Ag3TeS [P-1] / a learned potential / height above the crystal of the lowest other structure that a search finds, as a learned potential, and not DFT, relaxes both -29 meV per atom